Calculated properties

crystal	space group	theory	result	experiment
PbCdSiS₄	Pnma	r2SCAN+rVV10	volume 24.1 Å³ per atom	-
Zn₄Si₈O₁₇(BO₃)₂	C2	r2SCAN	volume 14.3 Å³ per atom	-
2H-WSe2	P63/mmc	r2SCAN+D4	compression modulus 49 GPa	bulk modulus 72 GPa
Zr₃TiSn₄O₁₂(13-41) surface	R3m	r2SCAN	γ_surf 0.86 J/m2	-